{"formula": "KNaTa₂O₆ (potassium sodium tantalum oxide)", "sg": "No. 225", "case": "Sr replacing K, 1 of 4 replaced", "xc": "TASK", "theoretical largest gap near E_F [eV]": 3.406, "theoretical HOMO-LUMO gap [eV]": 0.000}
{"formula": "HgZn₂SSe₂", "sg": "No. 6", "case": "neutral O interstitial, supercell size: 24 atoms", "xc": "PBE0", "theoretical largest gap near E_F [eV]": 2.483, "theoretical HOMO-LUMO gap [eV]": 2.483}
{"formula": "LiTCB", "sg": "No. 215", "case": "Al replacing B, 1 of 4 replaced", "xc": "optB88-vdW", "theoretical largest gap near E_F [eV]": 6.179, "theoretical HOMO-LUMO gap [eV]": 6.179}
{"formula": "La₂NiGeO₆", "sg": "No. 12", "case": "Si replacing Ge, 1 of 4 replaced", "xc": "r²SCANh", "remark": "not the ground state", "theoretical largest gap near E_F [eV]": 3.808, "theoretical HOMO-LUMO gap [eV]": 3.808, "net spin magnetic moment per cell [Bohr magnetons]": 8, "maximum site-projected spin moment [Bohr magnetons]": 1.725}
{"formula": "Ba₆Ni₅O₁₅ (barium nickel oxide)", "sg": "No. 155", "case": "Mg replacing Ni (site 3 of 3), 1 of 5 replaced", "xc": "vdW-DF", "theoretical largest gap near E_F [eV]": 0.993, "theoretical HOMO-LUMO gap [eV]": 0.993}
{"formula": "Mg₂Ge₃O₈", "sg": "No. 186", "case": "neutral Mg vacancy defect (6-fold site), supercell size: 26 atoms", "xc": "DD-r²SCANH", "theoretical largest gap near E_F [eV]": 3.232, "theoretical HOMO-LUMO gap [eV]": 0.696, "net spin magnetic moment per cell [Bohr magnetons]": 2, "maximum site-projected spin moment [Bohr magnetons]": 0.403}
{"formula": "Ga₅Al₃P₃As₅", "sg": "No. 156", "xc": "HSE06", "theoretical largest gap near E_F [eV]": 1.694, "theoretical HOMO-LUMO gap [eV]": 1.694}
{"formula": "SnS2", "sg": "R-3m", "case": "Mn substituting for Sn (site 2 of 2), 1 in 12", "xc": "revTPSS", "theoretical largest gap near E_F [eV]": 0.717, "theoretical HOMO-LUMO gap [eV]": 0.717, "measured": "undoped SnS2 (hexagonal, P-3m1): band gap 2.3 eV"}
{"formula": "Cd₂Zn₂SeTe₃", "sg": "No. 115", "case": "Bi replacing Te (next to 4 Cd), 1 of 12 replaced", "xc": "HSE06", "remark": "doubtful", "theoretical largest gap near E_F [eV]": 0.554, "net spin magnetic moment per cell [Bohr magnetons]": 1}
{"formula": "CdZn₃Se₃Te", "sg": "No. 160", "case": "neutral Zn vacancy defect, supercell size: 32 atoms", "xc": "r2SCAN", "theoretical largest gap near E_F [eV]": 1.457, "theoretical HOMO-LUMO gap [eV]": 0.000}
{"formula": "Zn₃STe₂", "sg": "No. 21", "case": "neutral Te-on-Zn antisite (next to 2 S and 2 Te), supercell size: 24 atoms", "xc": "N12", "theoretical largest gap near E_F [eV]": 0.375, "theoretical HOMO-LUMO gap [eV]": 0.375}
{"formula": "Cs₂Pt₃Te₄ (cesium platinum telluride)", "sg": "No. 69", "case": "neutral O interstitial, supercell size: 36 atoms", "xc": "HISS+SOC", "theoretical largest gap near E_F [eV]": 1.375, "theoretical HOMO-LUMO gap [eV]": 1.375}